Calculated properties

crystal & space group & method & result \\
\hline
KMnGa$_2$(PO$_4$)$_3$·2H$_2$O & C2/c & r2SCAN+U shifted to the HSE06 gap & direct optical absorption onset E$_{onset}$ at 1 μm⁻¹ 6.41 eV; calculated absorption edge offset above E$_g$ 1.59 eV; direct optical absorption onset E$_{onset}$ at 10 μm⁻¹ 7.97 eV; 589 nm absorption coefficient due to k-conserving transitions 0.00 per μm; ideal solar conversion efficiency of a 0.5 micron thick PV cell without phonon-assisted absorption 0.0 % \\
F$_6$MgSrZn & P-31c & r2SCAN & shear modulus 29.8 GPa; Young's modulus of elasticity 78.8 GPa; Poisson coefficient 0.32; crystallographic density D$_x$ 3.87 g/cm³; bulk modulus 73.2 GPa; universal anisotropy index A^U 1.1 \\